First-principles data

Calculations on the reaction N2* → 2 N* on Hf/N-terminated HfN(100) with rev-vdW-DF2 (remark: not checked against measurements; the program warned about an electronic state) yield a reaction energy E_rxn, non-interacting separate adsorbates of 1.44 eV.
With r2SCAN+rVV10, we obtain for the reaction O-H* + SnCl4 → O-SnCl3* + HCl on methylated amorphous SiO2 (a model of SiOCH), with 2.8 Si-CH3 and 1.4 OH per nm² (1.45 nm² cell) (remark: not checked against measurements; one patch of a glass that a learned potential made; the slab may have a lower form) a ΔE_rxn (separated reactants → adsorbed products) of -0.03 eV, a reaction energy to the fully separated products, referenced to the separated reactants of 0.29 eV and an E_des of the gaseous product of 0.32 eV.